Relaxed structures from a DFT study of N on As's site at the B core of the 90° Shockley partial in BAs (F-43m)

They can include metastable forms and reference structures, such as a clean host or a free molecule. Learned potentials proposed many of the starting structures, and made any amorphous part.

The defect in the dipole's cell (As287B288N), relaxed in r2SCAN:
576
Lattice="16.5858 -16.6472 0.0114 18.557 16.6472 -0.0169 0 0 13.5337" pbc="T T T"
As 17.339 -14.205 0.021
B 19.252 -13.496 0.027
As 13.292 -11.442 0.015
As 19.162 -11.423 0.018
B 15.245 -10.739 0.017
B 21.077 -10.7 0.015
As 9.282 -8.679 0.015
As 15.209 -8.658 0.012
As 21.045 -8.646 0.01
B 17.167 -7.967 0.012
As 17.184 -5.891 0.011
As 22.988 -5.91 0.003
B 24.934 -5.254 0.021
B 7.26 -5.173 0.007
B 13.269 -5.181 0.005
B 19.146 -5.202 0.009
As 24.966 -3.204 0.03
As 7.193 -3.08 0.005
As 13.351 -3.096 0.005
As 19.226 -3.129 0.008
B 3.215 -2.43 0.023
B 15.362 -2.419 0.007
B 21.197 -2.447 0
As 15.576 -0.344 0.019
B 17.556 0.35 0.003
B 0.991 0.354 0.031
As 17.773 2.422 0.011
As 30.002 2.378 0.015
B 25.821 3.016 0.035
B 19.767 3.118 0.006
B 31.945 3.128 0.009
B 13.897 3.156 0.045
As 25.846 5.134 0.015
As 14.039 5.211 0.018
As 19.878 5.192 0.007
As 8.335 5.274 -0.004
B 27.84 5.845 0.003
B 15.994 5.888 0.01
B 21.864 5.875 0.009
B 10.243 5.964 -0.005
As 10.25 7.987 -0.004
As 16.037 7.954 0.008
As 21.9 7.961 0.006
B 12.186 8.641 0.017
B 17.982 8.653 0.004
B 23.872 8.654 0.009
As 12.183 10.679 0.033
As 17.971 10.726 0.001
As 23.858 10.751 0.002
B 14.103 11.375 -0.003
B 19.91 11.429 0.001
As 19.837 13.507 0
B 15.943 14.18 -0.007
B 26.908 -2.579 0.109
As 2.992 -0.339 0.065
B 6.746 0.405 0.094
As 6.58 2.494 0.087
As 11.905 2.53 0.073
B 11.652 0.483 0.242
B 8.501 3.222 0.3
As 27.214 -0.585 0.41
B 10.079 0.242 0.844
As 29.493 -0.553 1.545
B 10.286 -5.134 1.646
As 10.319 -3.02 1.591
N 9.256 2.956 1.639
As 14.416 -14.213 1.71
B 16.344 -13.501 1.713
As 16.244 -11.429 1.708
As 22.046 -11.39 1.695
B 12.26 -10.784 1.706
B 18.18 -10.731 1.707
As 12.24 -8.673 1.698
As 18.143 -8.66 1.703
As 23.928 -8.628 1.683
B 8.29 -7.966 1.708
B 14.217 -7.972 1.705
B 20.083 -7.96 1.702
B 25.874 -7.993 1.699
As 25.874 -5.968 1.707
As 14.235 -5.879 1.705
As 20.098 -5.897 1.701
As 8.293 -5.841 1.695
B 16.217 -5.197 1.704
B 22.047 -5.215 1.698
As 4.242 -3.106 1.716
As 16.299 -3.117 1.707
As 22.113 -3.149 1.698
B 29.704 -2.579 1.697
B 24.065 -2.488 1.715
B 6.198 -2.369 1.728
B 12.405 -2.367 1.684
B 18.287 -2.428 1.7
As 18.479 -0.354 1.691
As 24.236 -0.405 1.682
B 20.48 0.342 1.667
B 33.235 0.348 1.683
B 14.703 0.362 1.725
As 14.864 2.437 1.703
As 20.732 2.411 1.69
As 3.643 2.454 1.711
B 28.875 2.984 1.704
B 16.835 3.123 1.7
B 22.772 3.077 1.692
B 5.508 3.196 1.691
B 10.761 3.24 1.681
As 28.83 5.12 1.694
As 16.948 5.193 1.698
As 22.852 5.167 1.696
As 11.156 5.284 1.698
B 24.856 5.833 1.716
B 13.103 5.912 1.702
B 18.914 5.888 1.697
B 7.362 6.002 1.653
As 13.139 7.959 1.707
As 18.957 7.964 1.696
As 24.875 7.954 1.702
B 15.074 8.647 1.699
B 20.917 8.66 1.695
As 15.067 10.706 1.698
As 20.906 10.743 1.694
B 16.989 11.415 1.693
B 22.861 11.454 1.694
As 16.919 13.484 1.686
B 18.83 14.198 1.69
As 18.62 16.29 1.697
B 27.805 -5.315 1.756
As 27.801 -3.289 1.8
As 12.753 -0.3 1.77
B 3.966 0.376 1.766
As 26.737 2.316 1.776
As 6.034 -0.273 1.868
B 26.193 0.286 1.938
As 9.85 -0.211 2.971
B 8.493 3.299 2.981
B 9.404 -2.287 3.271
As 32.283 -0.383 3.343
B 23.301 0.307 3.345
B 30.24 0.312 3.317
As 11.915 2.479 3.326
As 6.551 2.577 3.326
As 8.328 5.323 3.31
As 17.341 -14.204 3.406
B 19.25 -13.491 3.407
As 13.287 -11.449 3.397
As 19.159 -11.425 3.399
B 15.243 -10.745 3.398
B 21.077 -10.717 3.392
As 9.28 -8.683 3.397
As 15.208 -8.663 3.395
As 21.042 -8.661 3.392
B 11.253 -7.957 3.385
B 17.167 -7.971 3.395
B 22.97 -7.97 3.383
As 17.185 -5.895 3.394
As 22.973 -5.934 3.391
As 11.261 -5.838 3.367
B 24.915 -5.311 3.394
B 13.258 -5.167 3.398
B 19.146 -5.203 3.392
B 7.311 -5.11 3.395
As 24.929 -3.294 3.399
As 30.643 -3.207 3.408
As 13.318 -3.074 3.409
As 19.225 -3.131 3.39
As 7.298 -2.972 3.387
B 3.198 -2.433 3.399
B 15.345 -2.411 3.404
B 21.187 -2.444 3.387
As 21.348 -0.369 3.372
As 2.975 -0.341 3.413
As 15.555 -0.338 3.44
B 0.999 0.356 3.39
B 11.777 0.396 3.42
B 17.561 0.351 3.408
As 17.778 2.423 3.389
As 23.709 2.366 3.414
As 29.97 2.385 3.377
B 13.899 3.141 3.36
B 19.775 3.115 3.384
B 31.932 3.118 3.378
As 25.841 5.128 3.434
As 14.039 5.203 3.384
As 19.883 5.194 3.386
B 27.839 5.838 3.395
B 15.993 5.884 3.387
B 21.871 5.878 3.386
B 10.241 5.992 3.379
As 16.036 7.95 3.387
As 10.251 8.007 3.392
As 21.909 7.971 3.385
B 12.191 8.644 3.403
B 17.98 8.651 3.387
B 23.887 8.673 3.389
As 12.19 10.674 3.422
As 17.968 10.724 3.384
As 23.886 10.785 3.382
B 14.102 11.386 3.396
B 19.905 11.426 3.383
As 19.829 13.501 3.379
B 15.941 14.181 3.377
B 26.827 -2.59 3.508
B 25.811 3.009 3.477
B 6.927 0.571 3.666
As 26.515 -0.588 3.811
B 8.566 0.582 4.354
As 9.188 2.549 4.833
As 24.224 -0.561 4.93
As 10.292 -2.997 5.029
B 33.226 0.346 5.047
B 7.375 5.961 5.032
As 14.401 -14.217 5.09
B 16.336 -13.508 5.095
As 16.24 -11.434 5.092
As 22.05 -11.386 5.086
B 12.285 -10.751 5.089
B 18.177 -10.737 5.091
As 12.255 -8.656 5.078
As 18.138 -8.666 5.088
As 23.939 -8.646 5.068
B 8.288 -7.967 5.089
B 14.226 -7.964 5.086
B 20.078 -7.971 5.084
B 25.873 -7.979 5.092
As 25.873 -5.95 5.1
As 14.242 -5.878 5.083
As 20.089 -5.911 5.085
As 8.29 -5.844 5.083
B 27.809 -5.302 5.125
B 16.223 -5.196 5.085
B 22.032 -5.237 5.082
B 10.274 -5.122 5.058
As 22.082 -3.189 5.081
As 4.227 -3.118 5.082
As 16.308 -3.119 5.086
B 24.023 -2.574 5.076
B 29.663 -2.504 5.088
B 6.162 -2.36 5.076
B 18.294 -2.426 5.083
B 12.338 -2.348 5.113
As 18.491 -0.352 5.091
As 29.482 -0.41 5.056
B 20.47 0.348 5.072
B 3.854 0.375 5.113
B 14.562 0.371 5.135
As 14.836 2.44 5.07
As 20.719 2.419 5.082
As 3.676 2.465 5.069
B 16.824 3.12 5.071
B 22.74 3.099 5.083
B 28.957 3.088 5.097
B 5.579 3.219 5.054
B 11.119 3.168 5.058
As 11.166 5.235 5.06
As 16.946 5.193 5.078
As 22.841 5.182 5.084
As 28.881 5.175 5.083
B 13.109 5.899 5.081
B 18.914 5.885 5.077
B 24.842 5.858 5.1
As 13.141 7.95 5.089
As 18.957 7.962 5.077
As 24.87 7.965 5.085
B 15.079 8.637 5.08
B 20.917 8.655 5.077
As 15.072 10.693 5.078
As 20.904 10.739 5.074
B 16.991 11.416 5.075
B 22.857 11.445 5.073
As 16.925 13.489 5.071
B 18.839 14.2 5.072
As 18.636 16.292 5.06
As 27.799 -3.271 5.161
As 5.807 -0.274 5.157
As 12.485 -0.259 5.226
As 26.986 2.35 5.166
B 27.531 0.309 5.327
As 8.689 -0.254 6.376
B 8.354 3.264 6.625
As 11.272 -5.852 6.745
B 9.139 -2.319 6.653
As 21.426 -0.377 6.73
As 32.361 -0.375 6.749
B 23.478 0.308 6.702
B 30.417 0.306 6.717
As 23.745 2.375 6.746
As 8.324 5.287 6.716
As 17.351 -14.204 6.784
B 19.27 -13.495 6.781
As 13.293 -11.442 6.783
As 19.165 -11.425 6.782
B 15.247 -10.74 6.786
B 21.081 -10.706 6.777
As 9.282 -8.677 6.782
As 15.21 -8.659 6.78
As 21.048 -8.651 6.776
B 11.257 -7.962 6.765
B 17.168 -7.968 6.781
B 22.983 -7.963 6.765
As 17.184 -5.892 6.779
As 22.99 -5.915 6.774
B 24.934 -5.256 6.79
B 7.258 -5.165 6.773
B 13.266 -5.176 6.771
B 19.147 -5.203 6.777
As 24.966 -3.205 6.799
As 30.644 -3.224 6.763
As 7.194 -3.071 6.763
As 13.342 -3.089 6.77
As 19.226 -3.129 6.777
B 3.219 -2.425 6.788
B 15.355 -2.414 6.772
B 21.197 -2.447 6.77
As 2.999 -0.334 6.827
As 15.565 -0.338 6.782
B 0.996 0.355 6.797
B 6.756 0.402 6.826
B 17.55 0.352 6.767
As 17.768 2.424 6.769
As 30.003 2.378 6.784
As 6.507 2.494 6.759
As 12.052 2.554 6.788
B 25.82 3.016 6.802
B 19.764 3.119 6.769
B 31.947 3.128 6.779
B 13.986 3.176 6.773
As 25.845 5.135 6.782
As 14.066 5.227 6.775
As 19.877 5.193 6.772
B 27.839 5.846 6.771
B 10.249 5.948 6.752
B 16.009 5.902 6.772
B 21.863 5.876 6.775
As 10.251 7.979 6.762
As 16.047 7.963 6.773
As 21.9 7.962 6.772
B 12.189 8.639 6.783
B 17.988 8.659 6.77
B 23.872 8.656 6.776
As 12.183 10.677 6.8
As 17.975 10.731 6.768
As 23.859 10.754 6.768
B 14.104 11.374 6.764
B 19.913 11.433 6.767
As 19.841 13.51 6.767
B 15.944 14.18 6.76
B 26.908 -2.58 6.877
B 11.604 0.57 7.055
As 27.214 -0.586 7.178
B 9.954 0.569 7.745
As 10.306 -3.003 8.35
As 29.493 -0.555 8.312
As 9.326 2.542 8.291
B 10.282 -5.122 8.411
B 12.389 -2.355 8.445
As 24.235 -0.405 8.449
B 20.477 0.344 8.433
B 7.372 5.962 8.418
As 14.425 -14.213 8.478
B 16.359 -13.501 8.482
As 16.249 -11.43 8.476
As 22.05 -11.397 8.462
B 12.26 -10.782 8.473
B 18.186 -10.734 8.475
As 12.239 -8.671 8.464
As 18.146 -8.662 8.471
As 23.937 -8.653 8.451
B 8.29 -7.962 8.474
B 14.216 -7.971 8.471
B 20.087 -7.966 8.47
B 25.878 -8.004 8.466
As 25.875 -5.975 8.475
As 14.233 -5.877 8.469
As 20.1 -5.9 8.469
As 8.291 -5.835 8.46
B 27.805 -5.319 8.523
B 16.216 -5.195 8.47
B 22.049 -5.22 8.467
As 22.113 -3.152 8.466
As 4.248 -3.099 8.482
As 16.296 -3.114 8.471
B 29.703 -2.581 8.464
B 24.065 -2.488 8.482
B 6.205 -2.359 8.492
B 18.285 -2.425 8.466
As 18.475 -0.351 8.455
As 12.729 -0.285 8.524
B 33.239 0.348 8.451
B 3.976 0.379 8.531
B 14.692 0.365 8.488
As 26.736 2.316 8.542
As 14.886 2.44 8.469
As 20.725 2.413 8.457
As 3.66 2.457 8.474
B 28.875 2.984 8.471
B 16.847 3.125 8.468
B 22.767 3.078 8.459
B 5.537 3.197 8.454
B 11.172 3.305 8.45
As 28.83 5.121 8.461
As 16.953 5.197 8.465
As 22.85 5.168 8.463
As 11.199 5.309 8.462
B 24.854 5.834 8.483
B 13.135 5.935 8.467
B 18.916 5.891 8.464
As 13.155 7.971 8.474
As 18.959 7.967 8.463
As 24.875 7.956 8.468
B 15.086 8.656 8.465
B 20.919 8.663 8.462
As 15.072 10.711 8.465
As 20.909 10.747 8.461
B 16.993 11.419 8.46
B 22.864 11.459 8.461
As 16.923 13.487 8.454
B 18.834 14.201 8.457
As 18.626 16.293 8.464
As 27.801 -3.292 8.567
As 6.046 -0.259 8.623
B 26.192 0.286 8.705
As 9.846 -0.235 9.782
As 11.26 -5.835 10.131
B 9.406 -2.296 10.052
As 21.346 -0.368 10.137
As 32.284 -0.383 10.11
B 23.3 0.308 10.111
B 30.24 0.311 10.083
As 29.972 2.385 10.142
As 12.01 2.478 10.138
B 31.935 3.118 10.143
B 8.355 3.278 10.072
As 8.335 5.296 10.097
As 23.886 10.786 10.149
As 19.833 13.504 10.147
B 15.941 14.181 10.143
As 17.359 -14.203 10.178
B 19.278 -13.491 10.187
As 13.288 -11.449 10.162
As 19.167 -11.427 10.17
B 15.244 -10.745 10.164
B 21.086 -10.725 10.166
As 9.28 -8.682 10.163
As 15.209 -8.663 10.161
As 21.047 -8.668 10.162
B 11.252 -7.954 10.151
B 17.167 -7.971 10.161
B 22.978 -7.989 10.153
As 17.184 -5.895 10.159
As 22.977 -5.946 10.158
B 24.916 -5.314 10.159
B 13.257 -5.165 10.161
B 19.145 -5.203 10.158
B 7.309 -5.108 10.163
As 24.929 -3.296 10.165
As 30.643 -3.208 10.175
As 13.316 -3.071 10.166
As 19.224 -3.131 10.155
As 7.3 -2.97 10.157
B 3.203 -2.43 10.167
B 15.344 -2.409 10.168
B 21.186 -2.443 10.152
As 2.984 -0.336 10.182
As 15.556 -0.335 10.2
B 1.006 0.357 10.159
B 11.789 0.395 10.196
B 17.56 0.352 10.174
As 17.771 2.425 10.166
As 23.706 2.366 10.18
As 6.482 2.563 10.172
B 25.81 3.01 10.243
B 13.956 3.138 10.16
B 19.77 3.116 10.157
As 25.84 5.129 10.2
As 14.051 5.205 10.159
As 19.882 5.194 10.155
B 27.839 5.838 10.161
B 16 5.888 10.157
B 21.87 5.878 10.154
B 10.251 5.966 10.151
As 10.251 7.992 10.16
As 16.041 7.953 10.156
As 21.909 7.971 10.152
B 12.193 8.637 10.17
B 17.983 8.654 10.155
B 23.887 8.673 10.156
As 12.189 10.67 10.19
As 17.971 10.726 10.151
B 14.101 11.383 10.164
B 19.908 11.428 10.15
B 26.826 -2.592 10.274
B 6.927 0.569 10.454
As 26.514 -0.589 10.577
B 8.571 0.567 11.147
As 24.223 -0.561 11.695
As 12.255 -8.656 11.843
As 23.945 -8.662 11.847
As 14.242 -5.877 11.847
As 20.089 -5.911 11.85
As 8.292 -5.845 11.849
B 22.032 -5.238 11.844
B 10.278 -5.129 11.829
As 22.081 -3.189 11.844
As 10.3 -3.009 11.799
B 24.022 -2.574 11.841
B 18.295 -2.426 11.848
As 29.482 -0.41 11.822
B 20.47 0.348 11.838
B 33.227 0.346 11.813
As 9.18 2.517 11.807
B 11.11 3.157 11.824
As 11.165 5.229 11.842
As 28.88 5.175 11.848
B 7.387 5.936 11.823
B 18.913 5.884 11.848
As 18.956 7.961 11.846
B 15.078 8.635 11.847
B 20.917 8.655 11.845
As 15.071 10.691 11.846
As 20.904 10.738 11.841
B 16.99 11.415 11.842
B 22.857 11.444 11.841
As 16.925 13.488 11.837
B 18.839 14.2 11.838
As 18.637 16.292 11.826
As 14.402 -14.217 11.855
B 16.337 -13.508 11.861
As 16.24 -11.434 11.858
As 22.055 -11.39 11.871
B 12.285 -10.751 11.854
B 18.178 -10.737 11.858
As 18.139 -8.666 11.854
B 8.289 -7.968 11.856
B 14.226 -7.963 11.85
B 20.079 -7.971 11.85
B 25.875 -7.982 11.858
As 25.873 -5.953 11.865
B 27.809 -5.303 11.892
B 16.223 -5.196 11.85
As 27.799 -3.272 11.927
As 4.228 -3.119 11.852
As 16.308 -3.119 11.85
B 29.662 -2.505 11.854
B 6.165 -2.362 11.851
B 12.35 -2.358 11.88
As 18.491 -0.352 11.856
As 5.806 -0.276 11.942
B 3.855 0.375 11.893
B 14.583 0.366 11.905
As 26.986 2.35 11.931
As 14.827 2.437 11.879
As 20.719 2.419 11.85
As 3.686 2.464 11.881
B 16.819 3.119 11.863
B 22.74 3.099 11.851
B 28.956 3.088 11.862
B 5.594 3.217 11.901
As 16.944 5.192 11.852
As 22.841 5.181 11.851
B 13.106 5.895 11.852
B 24.842 5.857 11.867
As 13.14 7.947 11.859
As 24.87 7.965 11.852
As 12.528 -0.275 11.974
B 27.53 0.309 12.092
As 8.649 -0.277 13.115
B 9.152 -2.35 13.435
B 11.258 -7.967 13.533
B 22.979 -7.955 13.529
As 11.276 -5.86 13.513
As 30.644 -3.224 13.53
As 21.426 -0.377 13.496
As 32.36 -0.375 13.515
B 23.479 0.308 13.468
B 30.417 0.307 13.483
As 23.747 2.375 13.512
